Computed values

Q: What does HSE06 hybrid DFT give for Ni on Al's site in wurtzite AlN in P63mc (charge -1, spin 1, about Cs symmetry, nucleus: Al with 4 N at 1.86 to 1.90 Å, 3.04 Å from the atom with the most spin) (remark: the isotropic part lacks core polarization)?
A: The isotropic hyperfine parameter a for ²⁷Al is 3.00 MHz and the axial part b of the aluminum-27 hyperfine interaction (A∥ = A_iso + 2b) is 0.69 MHz.

Task: estimate the DD-PBE0 on HSE06 geometries result for Tc on Al's site in alpha-Al2O3 in R-3c (charge +3, spin 1/2, about C1 symmetry, nucleus: Al with 6 O at 1.84 to 1.95 Å, 3.35 Å from the atom with the most spin) (remark: the isotropic part lacks core polarization).
Answer: isotropic hyperfine parameter a for ²⁷Al 7.64 MHz and axial part b of the aluminum-27 hyperfine interaction (A∥ = A_iso + 2b) 1.50 MHz